Calculated properties

Formula	System	Theory	Remark	Result
Au_4 on monolayer h-BN	lowest form found, unreacted with the surface	GGA-PBEsol	the same calculation in r2SCAN+rVV10 missed its lab check; a cluster changed between flat and heaped in this method; the flat form may be barely stable, or a saddle	Eb/n relative to isolated adatoms (positive = attractive) 1.66 eV; detachment energy of one atom to an isolated adatom 2.61 eV; formation energy per atom relative to the bulk metal 1.67 eV; per-atom atomisation energy of the adsorbed cluster into gas-phase atoms, leaving the clean slab 2.07 eV; reaction energy for dissociation into adsorbed fragments of 2 and 2 atoms 1.00 eV
5-atom Cu cluster on the bare NiAl(110) surface	lowest form found, unreacted with the surface	RPBE	the same calculation in r2SCAN+rVV10 missed its lab check	Eb/n relative to isolated adatoms (positive = attractive) 0.16 eV; detachment energy of one atom to an isolated adatom 0.34 eV; formation energy per atom relative to the bulk metal 0.30 eV; per-atom atomisation energy of the adsorbed cluster into gas-phase atoms, leaving the clean slab 2.74 eV; reaction energy for dissociation into adsorbed fragments of 3 and 2 atoms 0.41 eV
5-atom Mn cluster on the bare AlN(10-10) surface	lowest form found, unreacted with the surface	GGA-PBEsol	the same calculation in r2SCAN+rVV10 missed its lab check	Eb/n relative to isolated adatoms (positive = attractive) 0.76 eV; detachment energy of one atom to an isolated adatom 1.40 eV; per-atom atomisation energy of the adsorbed cluster into gas-phase atoms, leaving the clean slab 3.11 eV; reaction energy for dissociation into adsorbed fragments of 3 and 2 atoms 1.47 eV
supported Rh_2 cluster on Mo(110) with a half-monolayer (2×1) adlayer of O in 3-fold hollows	lowest form found, including any reaction with the surface	r2SCAN+rVV10	this method missed its lab check; may include a change of the surface itself; it reacts with the surface, and a lower structure may well be missing	Eb/n relative to isolated adatoms (positive = attractive) 0.08 eV; formation energy per atom relative to the bulk metal 0.94 eV; per-atom atomisation energy of the adsorbed cluster into gas-phase atoms, leaving the clean slab 4.85 eV
cluster of 2 Ru atoms on a 4H-SiC(0001) surface whose top-layer Si atoms are each terminated by a single H	lowest form found, including any reaction with the surface	GGA-PBEsol	the same calculation in r2SCAN+rVV10 missed its lab check; it reacts with the surface, and a lower structure may well be missing	Eb/n relative to isolated adatoms (positive = attractive) 1.41 eV; formation energy per atom relative to the bulk metal 2.17 eV; per-atom atomisation energy of the adsorbed cluster into gas-phase atoms, leaving the clean slab 5.60 eV
a 3-atom Ni cluster on bare α-Al2O3(0001)	lowest form found, unreacted with the surface	GGA-PBEsol	the same calculation in r2SCAN+rVV10 missed its lab check; the flat form isn't level	Eb/n relative to isolated adatoms (positive = attractive) 1.31 eV; detachment energy of one atom to an isolated adatom 1.82 eV; formation energy per atom relative to the bulk metal 2.17 eV; per-atom atomisation energy of the adsorbed cluster into gas-phase atoms, leaving the clean slab 3.29 eV
2-atom Mo cluster on the bare RuO2(110) surface	lowest form found, unreacted with the surface	RPBE	the same calculation in r2SCAN+rVV10 missed its lab check; a much lower form may have been missed; rests on an intact structure that is metastable against reacting with the surface; the slab's magnetism may be an artefact; a cluster changed between flat and heaped in this method	Eb/n relative to isolated adatoms (positive = attractive) 0.44 eV; detachment energy of one atom to an isolated adatom 0.89 eV; formation energy per atom relative to the bulk metal 1.46 eV; per-atom atomisation energy of the adsorbed cluster into gas-phase atoms, leaving the clean slab 4.20 eV
a 2-atom Ru cluster on monolayer 1T-SnS2	lowest form found, unreacted with the surface	r2SCAN+rVV10	this method missed its lab check; a much lower form may have been missed; rests on an intact structure that is metastable against reacting with the surface	Eb/n relative to isolated adatoms (positive = attractive) -1.09 eV; detachment energy of one atom to an isolated adatom -2.17 eV; formation energy per atom relative to the bulk metal 2.96 eV; per-atom atomisation energy of the adsorbed cluster into gas-phase atoms, leaving the clean slab 3.71 eV